First-principles data

Task: estimate the r²SCAN with a full core hole result for the O atom (of those within 4 Å) whose 1s level changes most at an O vacancy (charge 0) in amorphous multicomponent oxide with In, Ga and Zn cations in a mole ratio of 4:1:1 (remark: such values missed their lab check; a learned potential made the glass; some sites may ionize in a larger cell; some sites aren't minima in HSE06; some sites include a lasting rearrangement of the glass).
Answer: variability (1 SD) of the shift in the intensity-weighted mean energy of the O K-edge absorption across 25 sites 0.18 eV, shift of the intensity-weighted mean energy of the oxygen K-edge absorption from the same atom's defect-free value, averaged across the 4 sites where the absorber is bound to 2 In and 1 Ga -0.20 eV, shift of the intensity-weighted mean energy of the oxygen K-edge absorption from the same atom's defect-free value, averaged across the 3 sites where the absorber is bound to 2 In and 1 Zn 0.03 eV, per-atom defect-induced shift of the O K-edge centroid, averaged over the 3 O sites coordinated by 3 In -0.15 eV, shift of the intensity-weighted mean energy of the oxygen K-edge absorption from the same atom's defect-free value, averaged across the 3 sites where the absorber is bound to 3 In and 1 Zn 0.02 eV and per-atom defect-induced shift of the O K-edge centroid, averaged over the 6 O sites coordinated by 4 In -0.20 eV